{"formula": "LaNiO3", "sg": "P21/m", "xc": "DFT-HSE06", "formation enthalpy [eV atom⁻¹]": -2.35}
{"formula": "Al2TiO5", "sg": "C2/c", "xc": "DFT-r2SCAN", "magnetization M [μ_B/atom]": 0.00}